Calculated properties

* monoclinic Al5N3As2 in C2: r²SCAN formation energy -0.98 eV per atom
* YPd2Au8, (100)-oriented slab, about 7 Å thick (on the ordered crystal's own axes): MVS calculated band gap 0.00 eV
* (010) monoclinic Sr5CaO6 surface in C2/m, 10.8 Å film: r²SCAN electron affinity 0.93 eV
* orthorhombic La3Pd in Cmcm: GGA-PBEsol formation energy -0.39 eV per atom
* Y3AlN in Pm-3m, Co substituting for Al, 1 in 7: r²SCAN lattice constant a 4.770 Å, mean distance from the doped site to its 12 nearest neighbours 3.341 Å, change in volume per atom 0.080 %
* Mn2FeSn in Cmcm: OFR2 density of states within about 0.4 eV of the Fermi level 0.743 states/eV per atom, spin polarisation near the Fermi level 15.49 %, largest spin moment on one atom 1.826 μB
* orthorhombic La3YSb4 in Cmmm, Zr incorporated on the Y sublattice (Zr_Y), 1 in 4: r²SCAN lattice constant a 9.121 Å, lattice constant b 12.89 Å, lattice constant c 4.558 Å, mean distance from the doped site to its 6 nearest neighbours 3.055 Å, change in volume per atom -1.391 %
* tetragonal La2Pd5Ge2 in P4/mmm, neutral Pd-site vacancy (V_Pd) (12-fold site), 36-atom cell, from the pure elements: GGA-PBEsol formation energy 1.12 eV
* monoclinic Ba6RuPtPd8Au8 in P2: r²SCAN calculated band gap 0.00 eV
* MnNiSe2 in P-3m1, (10-10) surface, 6.3 Å film: r²SCAN work function 5.35 eV
* monoclinic NbTeSeI2 in C2/m: MACE-MPA-0+D3(BJ) (machine-learned potential) shear modulus (Hill average) 14.63 GPa, Young's modulus (Hill average) 37.77 GPa, Poisson's ratio (Hill average) 0.291
* (101) tetragonal Hg2SiS4 surface in I-42m, 15.1 Å film: HSE electron affinity 4.39 eV